Task: estimate the DFT (PBEsol) result for Pb2ZrTiO6 (R3m).
Answer: E − E(I4mm) -0.92 meV per atom